{"compound": "the reaction SiCl2I* → SiClI* + Cl* on Si-terminated IrSi(011) (axes b < a < c)", "method": "optB88-vdW//rev-vdW-DF2", "remark": "the same calculation in rev-vdW-DF2 missed its lab check", "activation barrier from the adsorbed reactant [eV]": 0.12}
{"compound": "HfZrO4", "space_group": "Cmmm", "system": "interstitial Ta, in the growth that favours it most, with chemical potentials relative to the elements of 0 eV for Ta", "method": "r2SCAN with HSE06 band edges", "remark": "a lower state may be missing; an unsure finite-size correction; not checked against measurements", "formation energy with Fermi level at valence band top (charge +5) [eV]": -14.05, "formation energy with Fermi level at valence band top (charge +4) [eV]": -10.83, "formation energy with Fermi level in mid gap [eV]": -0.80}
{"compound": "substitutional nitrogen (N_O) with additional fluorine near the a-Al2O3/a-InGaZnO4 heterointerface", "system": "within non-crystalline InGaZnO4, 2.5 Å from interface no. 1", "method": "HSE06", "remark": "one site in one model; one charge is only metastable; the glass itself may hold the carrier; includes a wider rearrangement of the stack; this method missed its lab check", "transition level above valence band of amorphous InGaZnO4 (+1/0) [eV]": 2.71}
{"compound": "AlH2(CH3)* -> AlH(CH3)* + H* on γ-TiAl(110) with Al termination", "method": "optB88-vdW//rev-vdW-DF2", "remark": "this method puts whole depositions too far uphill", "reaction energy (each species adsorbed separately) [eV]": -0.41}
{"compound": "fcc Rh(110) surface covered by a thin Al2O3 layer quenched from the melt", "system": "layer coverage 49 nm⁻², mean over 2 configurations, surface supercell area 123 Å²", "method": "r2SCAN + Boltzmann transport", "remark": "this method missed its lab check; a learned potential made the layer", "diffuseness 1 - p of electron scattering (share of drift momentum lost, 0 if specular)": 0.746, "added resistivity times thickness per surface of a thick film (averaged over current directions) [μΩ cm nm]": 4.46, "added resistivity times thickness per surface of a thick film (current along [1-10]) [μΩ cm nm]": 3.44, "added resistivity times thickness per surface of a thick film (current along [001]) [μΩ cm nm]": 5.48}
{"compound": "W in place of one Si atom 5.0 Å below the Ni/Si-terminated NiSi(010) surface", "system": "axes b < a < c", "method": "r2SCAN+rVV10 on rescaled rev-vdW-DF2 geometries", "remark": "the same calculation in rev-vdW-DF2 missed its lab check on pure metals", "substitution energy (W taken from solid W, Si returned to solid Si) [eV]": 3.42}
{"compound": "cubic AsB", "system": "point defect Ta_B", "method": "G₀W₀@r2SCAN + r2SCAN relaxation energies", "remark": "spin-orbit coupling matters here, and is left out; less sure for a partly filled d or f shell; a charge may not be stable; not converged with the cell's size; not checked against measurements", "transition level above valence band (+2/+1) [eV]": 0.16, "transition level above valence band (-1/-2) [eV]": 2.10}
{"compound": "clean C54-TiSi2(001)", "system": "O atom (bonded to C; O-C 1.15 Å; one of 3 alike) of intact adsorbed W(CO)6, adsorption density 0.64 nm⁻²", "method": "r2SCAN ΔSCF on r2SCAN+rVV10 geometries", "remark": "its lab check passed, but had no case like this; the thin slab distorts; the surface is metastable, as it has a lower form; at best metastable, as a reacted form is lower; a charge-transfer final state, so the main line may lie higher", "core-level O 1s binding energy (from the Fermi level, calibrated to one measured line) [eV]": 532.46}
{"compound": "2H-WS2 (space group P63/mmc) with Nb replacing 3.12% of the W atoms (5.7×10²⁰ cm⁻³)", "system": "ordered uncharged dopants in a bulk layered crystal, r2SCAN+rVV10-optimized lattice of the undoped material, spin-orbit effects ignored", "method": "LAK on r2SCAN+rVV10 geometries", "remark": "the same calculation in HSE06 missed its lab check", "calculated change in the band gap (undoped host with as many holes in jellium) [eV]": 0.003, "optical effective mass (undoped host with as many holes in jellium) [m_e]": 0.744, "unscreened plasma energy (undoped host with as many holes in jellium) [eV]": 1.03}
{"compound": "amorphous Al2O3 on amorphous SiO2", "system": "O atom (bonded to 1 Si at 1.69 Å and 2 Al at 1.76 to 1.91 Å; 2.5 Å from the defect's centre; 1.0 Å into the amorphous Al2O3 from the interface) at an O vacancy with added H (charge +1; 0.3 Å into the amorphous Al2O3 from the interface) in a stack", "method": "HSE06 ΔSCF", "remark": "atoms' shifts narrowly missed their lab check; one small model of the interface; includes a wider rearrangement of the stack", "core-level O 1s binding-energy shift (relative to the same atom without the defect) [eV]": 1.12}
{"compound": "the reaction Ni(tmeda)(C2H5)Cl* + H* → Ni(tmeda)Cl* + C2H6* on Al/Ni-terminated NiAl(110)", "system": "tmeda: tetramethylethylenediamine", "method": "RPBE//rev-vdW-DF2", "remark": "this method puts whole depositions too far uphill", "reaction energy (each species adsorbed separately) [eV]": -1.44}
{"compound": "a-SiO2 with an OH site density of 4.1 sites/nm²", "system": "reaction O-H* + Ta(NtBu)(NMe2)3 → O-Ta(NtBu)(NMe2)2* + HNMe2 (Ta(NtBu)(NMe2)3 = (tert-butylimido)tris(dimethylamido)tantalum), in-plane cell area 1.45 nm², pressure of the gas 10 Pa", "method": "transition-state theory on optB88-vdW//r2SCAN+rVV10", "remark": "not checked against measurements; one patch of a glass that a learned potential made; the slab has a lower form", "Arrhenius activation energy of desorption of the gaseous product (250 °C) [eV]": 0.66, "log10 of the rate constant of desorption of the gaseous product in s⁻¹ (250 °C)": 11.9}
{"compound": "F-43m GaAs host with magnesium incorporated at 3.7% of the gallium lattice positions (8.1×10²⁰ cm⁻³)", "system": "periodic dopants in the neutral charge state, lattice vectors of the r2SCAN-relaxed undoped host, spin-orbit effects omitted", "method": "HSE06 on r2SCAN geometries", "remark": "not checked against measurements", "number of free holes per dopant": 1, "calculated band gap of the undoped host [eV]": 1.318}
{"compound": "InGaZnO4 (amorphous)", "system": "O atom (bonded to 2 In and 2 Zn; 3.12 Å from the defect) at interstitial H (charge +1; as a hydroxyl; nearest metals Ga at 2.3 Å, Zn at 2.4 Å, Zn at 2.6 Å, In at 2.8 Å and In at 2.8 Å)", "method": "r2SCAN", "remark": "such values missed their lab check; a learned potential made the glass; includes a lasting rearrangement of the glass; the sign means little, as η is near 1", "quadrupole coupling C_Q of ¹⁷O [MHz]": 3.33, "field-gradient asymmetry η": 0.94}
{"compound": "gaseous TiF2", "system": "name: titanium difluoride", "method": "B2GP-PLYP-D3(BJ)//ωB97X-D3(BJ)", "remark": "the singlet is spin-contaminated, so the true gap is probably about twice this", "electronic energy of the singlet relative to the triplet [eV]": 0.39}
{"compound": "gas-phase reaction TaF4(NEt2) → TaF3(NEt2) + F", "method": "a collision-limit estimate on CCSD(T)//PBE0-D3(BJ)", "remark": "not checked against measurements", "log10 of an upper bound on the high-pressure rate constant in s⁻¹ (200 °C)": -47.5, "log10 of an upper bound on the high-pressure rate constant in s⁻¹ (300 °C)": -36.1, "log10 of an upper bound on the high-pressure rate constant in s⁻¹ (400 °C)": -28.1}
{"compound": "gas-phase fragmentation pathway [HfH]⁻ → [H]⁻ + Hf", "method": "ωB97M-V//ωB97X-D3(BJ)", "remark": "not checked against measurements; an atom's spin-orbit lowering may be too small", "dissociation energy at 0 K [eV]": 2.21}
{"compound": "CH3NHCCH adsorbed on CoAl(110) exposing both Al and Co atoms", "method": "r2SCAN+rVV10//rev-vdW-DF2", "remark": "the same calculation in rev-vdW-DF2 missed its lab check on binding energies; the slab's lower magnetic state isn't used", "harmonic free energy of adsorption at 10 Pa (200 °C) [eV]": -2.33, "harmonic free energy of adsorption at 10 Pa (300 °C) [eV]": -2.04, "harmonic free energy of adsorption at 10 Pa (400 °C) [eV]": -1.77}
{"compound": "the gas-phase dissociative electron attachment e⁻ + GaO2 → GaO⁻ + O", "method": "CCSD(T)//ωB97X-D3(BJ)", "remark": "not checked against measurements", "thermochemical threshold energy at 0 K [eV]": 0.43}
{"compound": "self-trapped holes (a peroxide at charge +2) in amorphous In-Ga-Zn oxide (In:Ga:Zn = 2:1:1)", "system": "on atoms within a few Å of an O site at the top of the valence band, originally bonded to Zn at 1.90 Å, Ga at 1.97 Å, In at 2.05 Å, Fermi level at the conduction band minimum, against the perfect film", "method": "DD-PBE0", "remark": "a learned potential made the glass; not checked against measurements, and a related check on crystals missed; one site in one model", "formation energy (charge +2) [eV]": 3.75}
{"compound": "gaseous Mo(OMe)3", "system": "name: trimethoxomolybdenum", "method": "ωB97X-D3(BJ)", "Hirshfeld charge on the Mo atom [e]": 0.69, "Hirshfeld charge on each methoxo ligand [e]": -0.23, "Hirshfeld spin population on the Mo atom": 2.66, "Hirshfeld spin population on each methoxo ligand": 0.11}
{"compound": "amorphous Ga2O3", "system": "O atom (bonded to 3 Ga; to 2 Ga without the defect; 2.27 Å from the defect) at interstitial H (charge -1; as H on metal; nearest metals Ga at 1.5 Å, Ga at 1.9 Å, Ga at 2.9 Å, Ga at 3.2 Å and Ga at 3.3 Å)", "method": "LAK on r2SCAN geometries", "remark": "such values missed their lab check; a learned potential made the glass; usually not the lowest form at this charge", "quadrupole coupling C_Q of ¹⁷O [MHz]": 5.42}
{"compound": "Ta", "space_group": "Im-3m", "system": "interstitial O, under 1 bar each of H2O and H2, if no compound forms", "method": "RPBE on rescaled r2SCAN geometries", "remark": "the same calculation in r2SCAN missed its lab check on heats of solution; beyond the dilute limit, so only a formal value", "log10 of the solubility in O atoms per host atom (100 °C)": 13.0, "log10 of the solubility in O atoms per host atom (400 °C)": 6.5, "log10 of the solubility in O atoms per host atom (800 °C)": 3.7}
{"compound": "Ge", "system": "point defect Y_Ge, charge state -1, Y relaxed off-center", "method": "r2SCAN", "remark": "rough, as an atom is too loosely held to be harmonic", "stretching force constant between Y and Ge (the 3 nearest Ge among the neighbors of Y and of its starting site) [eV/Å²]": 5.2, "stretching force constant between Y and Ge (the 4th nearest Ge among the neighbors of Y and of its starting site) [eV/Å²]": 4.1}